DFT results

When the O_C defect in ZrHf5CN5 [P1] (1-in-4 replacement) is calculated with DFT-PBE, the density of states within about 0.4 eV of the Fermi level is 0.286 states/eV per atom. We ran DFT-PBE on Nb2W [P-3m1] (biaxially strained by +1% in the (0001) plane ({111} in cubic notation)) and found that its density of states within about 0.4 eV of the Fermi level is 0.906 states/eV per atom. We ran DFT-PBEsol on the Ni_Ir defect in Al4CuIr [I422] (1-in-4 replacement) and found that its density of states within about 0.4 eV of the Fermi level is 0.389 states/eV per atom. We ran DFT-PBE on the Sn_Ge defect in Hf3Ge2 [P4/mbm] (1-in-12 replacement) and found that its density of states within about 0.4 eV of the Fermi level is 0.630 states/eV per atom.